First-principles data

ordered Ta1.5Nb2.5Au (Amm2); AM05 (remark: doubtful: it includes the strain energy of another functional's geometry); E_mix (ref. Ta4Au and Nb4Au, both Fmmm): -3.998 meV/atom